DFT results

* a-InGaZnO<sub>4</sub>, Zn atom (bonded to 5 O at 1.95 to 2.37 Å), defect-free, quenched sample 7: HSE06 on r²SCAN geometries (remark: such values missed their lab check; a learned potential made the glass; the sign means little, as η is near 1) quadrupole coupling C_Q of ⁶⁷Zn 13.9 MHz